Calculated properties

PdNiGe2(100) (Pmn21, #31), 5.2 Å thick by PBEsol => surface energy 1.4 J/m²
WAs2(100) (C2/m, #12), 16.0 Å thick by PBE => surface energy 1.1 J/m²
ordered Ba0.5Ca0.5Si2(110) (C2221, #20), 19.5 Å thick by PBE (remark: doubtful: it includes the strain energy of another functional's geometry) => surface energy 0.7 J/m²
CuPt-ordered Ga2PAs (R3m), (11-20) surface, 4.0 Å film by PET-OMAD-S (machine-learned potential) => surface energy 0.6 J/m²
InAuNiSn (P3m1), (11-20) surface, 4.1 Å film by PBEsol => surface energy 1.0 J/m²
ordered RuSbTe0.5S0.5(001) (P21, #4), 6.0 Å thick by PET-OMat-S (machine-learned potential) => surface energy 1.3 J/m²
h-TiAl2(010), 18.2 Å thick by WC (remark: doubtful: it includes the strain energy of another functional's geometry) => surface energy 1.7 J/m²
InGaSbAs (R3m), (11-20) surface, 6.5 Å film by PBEsol => surface energy 0.6 J/m²
Zr3Te2S(10-10) (R32, #155), 5.5 Å thick by SevenNet-l3i5 (machine-learned potential) => surface energy 0.6 J/m²
TaTiSi4 (F222), (110) surface, 4.1 Å film by PBE (remark: doubtful: it includes the strain energy of another functional's geometry) => surface energy 2.0 J/m²
ordered Ge0.5Si0.5O2(100) (Cmmm, #65), 9.1 Å thick by PBEsol => surface energy 1.4 J/m²
NiSi(100) (Pmmn, #59), 8.8 Å thick by r2SCAN => surface energy 1.6 J/m²